When AgZnPO4 in P21/c is calculated with HSE06, the computed min. direct gap is 3.67 eV and the computed band gap including spin-orbit coupling is 3.56 eV.